DFT results

formula & space group & system & method & m_e* [m_0] \\
\hline
TiBr4 & C2/c, no. 15 & - & LDA & 2.73 \\
HfSSe & P2/m, no. 10 & - & LDA & 0.41 \\
4H-SnS2 & - & atomically thin sheet, N = 2 layers & PBEsol+D3 & 0.35 \\
Bi4SeS3I4 & Pm, no. 6 & - & PBEsol & 0.30 \\